Calculations on Be2CaN2 (P4/mbm) with r2SCAN yield a theoretical band gap of 1.73 eV. Calculations on a PtMg5Ca18O24(100) slab (P-1) with r2SCAN yield a surface energy of 1.20 J/m². Calculations on a CuNi2Si(114) slab (I4/mmm) (spin-paired calculation) with PBEsol yield a work function of 4.88 eV. Calculations on the (100) surface of Ba4Nb2O9 (P2/c) with r2SCAN yield a surface energy of 0.59 J/m². Calculations on W3TeS5 (Cmc2_1) with r²SCAN+rVV10 yield a density of 7.84 g/cm³, an energy above competing phases of 25 meV/atom and a cohesive energy of 5.52 eV/atom. Calculations on TiHgS2 (R-3m) with r2SCAN yield a formation energy of -1.11 eV per atom. Calculations on Ca5Cd4O9HF (P-3m1) with HSE06+D3 yield a formation energy of -2.27 eV per atom. With r²SCAN+rVV10, we obtain for InLa2O2 (I4/mmm) a density of 6.03 g/cm³, an energy above competing phases of 36 meV/atom and a cohesive energy of 6.04 eV/atom. Calculations on Cd2Cs2O3 (C2/m) with r2SCAN yield an electronic permittivity by r2SCAN of 4.01. Calculations on Sc8Cs6O15 (C2/m) with r²SCAN+rVV10 yield a shear modulus of 32 GPa and a Young's modulus of 84 GPa. With r2SCAN, we obtain for the (100) surface of Ta6Ga2Ge9As (C2) a surface energy of 1.74 J/m². With r²SCAN+rVV10, we obtain for the (210) surface of TiO2 (Pm-3m) a surface energy of 1.23 J/m². As measured, TiO2 (rutile, P42/mnm) has a mean surface energy of 2.2 J/m² (surface enthalpy).